Computed values

a-InGaZnO (In:Ga:Zn = 5:1:3), In atom (bonded to 6 O; 3.61 Å from the defect) at an O vacancy (charge +2; the missing O was bonded to 3 In and 1 Zn; nearest metals Zn at 2.1 Å, In at 2.5 Å, In at 2.8 Å, In at 2.9 Å and Zn at 3.2 Å)
functional: r²SCAN
remark: not checked against measurements; a learned potential made the glass; includes a lasting rearrangement of the glass; without the cell's charged background, about 0.2 eV higher per unit of positive charge; with the core hole its sign may differ
initial-state indium 1s core-electron binding energy minus its mean value in the film without defects: 0.17 eV
initial-state In 1s core-level binding energy shift relative to the same atom in the defect-free structure: 0.17 eV

amorphous In-Zn oxide (In:Zn = 1:2), In atom (bonded to 4 O and 1 H; to 5 O without the defect; 1.92 Å from the defect) at an O vacancy holding one H (charge +1; as H on metal; the missing O was bonded to 1 In and 2 Zn; nearest metals Zn at 1.9 Å, In at 2.0 Å, Zn at 2.0 Å, In at 3.2 Å and Zn at 3.3 Å)
functional: r²SCAN
remark: not checked against measurements; a learned potential made the glass; without the cell's charged background, about 0.2 eV higher per unit of positive charge; with the core hole its sign may differ
initial-state indium 1s core-electron binding energy minus its mean value in the film without defects: 0.76 eV
initial-state In 1s core-level binding energy shift relative to the same atom in the defect-free structure: 0.53 eV

indium zinc oxide (amorphous, 1 In per 1 Zn), In atom (bonded to 5 O; to 6 O without the defect; 2.58 Å from the defect) at interstitial H (charge -1; as a hydroxyl; nearest metals In at 2.6 Å, Zn at 2.6 Å, In at 2.6 Å, Zn at 2.7 Å and In at 2.9 Å)
functional: r²SCAN
remark: not checked against measurements; a learned potential made the glass; it may ionize in a larger cell; metals trap two of the electrons, and in HSE06 such forms are almost never as stable as charge +1; without the cell's charged background, about 0.2 eV higher per unit of positive charge; with the core hole its sign may differ
initial-state indium 1s core-electron binding energy minus its mean value in the film without defects: 0.38 eV
initial-state In 1s core-level binding energy shift relative to the same atom in the defect-free structure: 0.16 eV

amorphous In-Ga-Zn oxide (In:Ga:Zn = 2:3:1), In atom (neighbours O at 2.08, 2.16, 2.21, 2.21, 2.22 and 2.22 Å; nearest metal In at 3.28 Å; 2.65 Å from the defect) at interstitial H (charge +1; as a hydroxyl; nearest metals Ga at 2.4 Å, In at 2.6 Å, In at 2.9 Å, Zn at 3.0 Å and Ga at 3.1 Å)
functional: r²SCAN
remark: not checked against measurements; a learned potential made the glass; includes a lasting rearrangement of the glass; without the cell's charged background, about 0.2 eV higher per unit of positive charge; with the core hole its sign may differ
initial-state indium 1s core-electron binding energy minus its mean value in the film without defects: -0.25 eV
initial-state In 1s core-level binding energy shift relative to the same atom in the defect-free structure: 0.44 eV

a-InGaZnO (In:Ga:Zn = 1:1:4), In atom (bonded to 6 O; 3.33 Å from the defect) at an O vacancy holding one H (charge -1; as H on metal; the missing O was bonded to 1 In, 1 Ga and 1 Zn; nearest metals Ga at 2.0 Å, In at 2.1 Å, Zn at 2.4 Å, In at 3.2 Å and Zn at 3.5 Å)
functional: r²SCAN
remark: not checked against measurements; a learned potential made the glass; it may ionize in a larger cell; metals trap two of the electrons, and in HSE06 such forms are almost never as stable as charge +1; without the cell's charged background, about 0.2 eV higher per unit of positive charge; with the core hole its sign may differ
initial-state indium 1s core-electron binding energy minus its mean value in the film without defects: -0.05 eV
initial-state In 1s core-level binding energy shift relative to the same atom in the defect-free structure: 0.07 eV

a-InGaZnO (In:Ga:Zn = 4:2:3), In atom (bonded to 5 O; to 6 O without the defect; 3.99 Å from the defect) at an O vacancy (charge +2; the missing O was bonded to 1 In, 2 Ga and 1 Zn; nearest metals In at 2.2 Å, Ga at 2.2 Å, Ga at 2.4 Å, Zn at 3.1 Å and Ga at 3.2 Å)
functional: r²SCAN
remark: not checked against measurements; a learned potential made the glass; the structure isn't a minimum in HSE06; without the cell's charged background, about 0.2 eV higher per unit of positive charge; with the core hole its sign may differ
initial-state indium 1s core-electron binding energy minus its mean value in the film without defects: 0.42 eV
initial-state In 1s core-level binding energy shift relative to the same atom in the defect-free structure: 0.36 eV

a-InGaZnO (In:Ga:Zn = 4:1:1), In atom (bonded to 6 O; 2.87 Å from the defect) at interstitial H (charge +1; as a hydroxyl; nearest metals In at 2.7 Å, In at 2.8 Å, In at 2.9 Å, In at 3.0 Å and In at 3.1 Å)
functional: r²SCAN
remark: not checked against measurements; a learned potential made the glass; includes a lasting rearrangement of the glass; without the cell's charged background, about 0.2 eV higher per unit of positive charge; with the core hole its sign may differ
initial-state indium 1s core-electron binding energy minus its mean value in the film without defects: -0.05 eV
initial-state In 1s core-level binding energy shift relative to the same atom in the defect-free structure: 0.02 eV

amorphous In-Ga-Zn oxide (In:Ga:Zn = 2:2:1), In atom (neighbours O at 2.12, 2.13, 2.13, 2.14, 2.34 and 2.61 Å; nearest metal Ga at 3.18 Å), defect-free, quenched sample 1
functional: r²SCAN
remark: not checked against measurements; a learned potential made the glass
initial-state indium 1s core-electron binding energy minus its mean value in the film without defects: 0.23 eV